CoNiPd2As2 (cobalt nickel palladium arsenide) (space group Ibam) by r²SCAN => elastic tensor component C11 195 GPa, elastic tensor component C12 139 GPa, elastic tensor component C13 147 GPa, elastic tensor component C22 280 GPa, elastic tensor component C23 138 GPa, elastic tensor component C33 191 GPa
Y5Sc4Ir4 intermetallic (space group I4/m) by r²SCAN => E_f -0.71 eV per atom
PtCu3 intermetallic (space group I4/mmm) by r²SCAN => unscreened Drude plasma energy 5.52 eV, minimum unscreened plasma energy over polarizations 5.35 eV, −Re(ε)/Im(ε) at a wavelength of 633 nm 0.62, opaque-surface solar absorptance α_sol 31 %, daylight transmittance of a 10 nm film 25 %, hyperbolic bandwidth 0.00 eV
ScTa2B6 (scandium tantalum boride) (space group P6/mmm) by r²SCAN => E_f -0.88 eV per atom
CH6CaCl3N3 (space group Pnma) by r²SCAN+rVV10 => Cl 3p orbital occupancy per atom 5.7, band center ε_3p − E_VBM of occupied Cl states -1.10 eV
V5NiPd4 (space group P4/mmm) by r²SCAN => maximum spin moment within an atomic sphere 1.30 μ_B
KBiCdCl6 (potassium bismuth cadmium chloride) (space group P-31c) by r²SCAN+rVV10 => principal EFG component V_zz at the K site -0.064 ×10²¹ V/m², EFG asymmetry parameter η at the K site 0.00, magnitude of e²qQ/h at the K site 0.094 MHz, maximum potassium nuclear quadrupole resonance (NQR) frequency 0.047 MHz, principal EFG component V_zz at the Bi site 2.42 ×10²¹ V/m², EFG asymmetry parameter η at the Bi site 0.00
Ca2Ga2Al5 (space group P4/mmm) by r²SCAN => Ga 4s orbital occupancy per atom 1.1, centroid of the occupied Ga 4s PDOS (E_F = 0) -7.01 eV, Ga 4p orbital occupancy per atom 2.6, centroid of the occupied Ga 4p PDOS (E_F = 0) -3.15 eV, Al 3p orbital occupancy per atom 2.2, centroid of the occupied Al 3p PDOS (E_F = 0) -3.12 eV
MgFeP4O12 (space group C2/c) by r²SCAN+U => elastic tensor component C46 -6.7 GPa
double perovskite Sr2NiReO6 by r²SCAN+U => Re(ε) at 633 nm 5.4, absorptive part ε_2 of the complex permittivity for 633 nm light 0.03
PbMg6O8 (lead magnesium oxide) (space group Fm-3m) by HSE => calculated VBM–CBM gap 3.83 eV
HfZr2O (hafnium zirconium oxide) (space group Pnna) by r²SCAN => interband ε_2 at 3 eV 14, interband ε_2 at 5 eV 7.7
Zn2V3O8 (zinc vanadium oxide) (space group P63mc) by r²SCAN+U => ⟨μ_spin(V)⟩ including induced moments 1 μ_B
Cs2BaIn2I6 (cesium barium indium iodide) (space group C2/m) by r²SCAN+rVV10 => cell volume per atom 51.6 Å³ per atom
Na3SmEr2Te6 (sodium samarium erbium telluride) (space group C2/m) by r²SCAN+rVV10 => electron density-of-states effective mass 1.3 m_0, N_C (300 K) 3.5e+19 cm⁻³, E_CB2 − E_CB1 0.30 eV, effective hole mass 0.52 m_0, m_h* (DOS) 1.0 m_0, N_v at 300 K 2.6e+19 cm⁻³
C10H18N2O8Zn (space group P21/c) by r²SCAN+rVV10 => mean atoms-in-molecules (AIM) basin volume for N 12.1 Å³, mean atoms-in-molecules (AIM) basin volume for H 5.2 Å³, mean atoms-in-molecules (AIM) basin volume for Zn 8.8 Å³, mean atoms-in-molecules (AIM) basin volume for C 8.5 Å³, mean atoms-in-molecules (AIM) basin volume for O 16.1 Å³
AgSCl5 (space group Imma) by r²SCAN+rVV10 shifted to the HSE06 gap => calculated absorption onset relative to the band gap 0.21 eV, direct absorption edge (α = 10 μm⁻¹) 2.43 eV, direct absorption coefficient at 589 nm 1.7 per μm, ideal solar cell efficiency for a 0.5 μm thick absorber with direct absorption only 19.1 %
LaAs2P (space group Pm) by r²SCAN => centroid of the occupied As 4p PDOS (E_F = 0) -3.19 eV, P 3p orbital occupancy per atom 3.7, centroid of the occupied P 3p PDOS (E_F = 0) -2.10 eV
KAg3HfS4 (potassium silver hafnium sulfide) (space group P-43m) by r²SCAN+SOC => r2SCAN band gap with spin-orbit coupling 1.68 eV
cesium cadmium nitrite (CsCd(NO2)3) (space group R3) by r²SCAN => principal EFG component V_zz at the N site -10.7 ×10²¹ V/m², EFG asymmetry parameter η at the N site 0.31, magnitude of e²qQ/h at the N site 5.31 MHz, maximum nitrogen nuclear quadrupole resonance (NQR) frequency 4.39 MHz
diindium pentatelluride (In2Te5) (space group C2/m) by r²SCAN+rVV10 => hole effective mass along the b axis 0.21 m_0, hole effective mass m_h* at 24° from [001] 0.49 m_0, hole eff. mass (24° from bc-plane normal) 1.8 m_0
Nd3Co13B2 (neodymium cobalt boride) (space group P6/mmm) by r²SCAN => principal EFG component V_zz at the B site -0.40 ×10²¹ V/m², EFG asymmetry parameter η at the B site 0.00, magnitude of e²qQ/h at the B site 0.391 MHz, maximum boron nuclear quadrupole resonance (NQR) frequency 0.195 MHz
Y3Cu4Ge2 (yttrium copper germanide) (space group P-62m) by r²SCAN => optical reflectivity R at 450 nm 48 %, optical reflectivity R at 550 nm 46 %, optical reflectivity R at 633 nm 45 %, optical reflectivity R at 650 nm 45 %
LaAuAl4Ge2 (lanthanum gold aluminum germanide) (space group R-3m) by r²SCAN => σ_abs/V for a small spherical nanoparticle in water at λ = 400–700 nm 11 μm²/μm³, σ_abs/V for a small spherical nanoparticle in water at λ = 700–1350 nm 5.2 μm²/μm³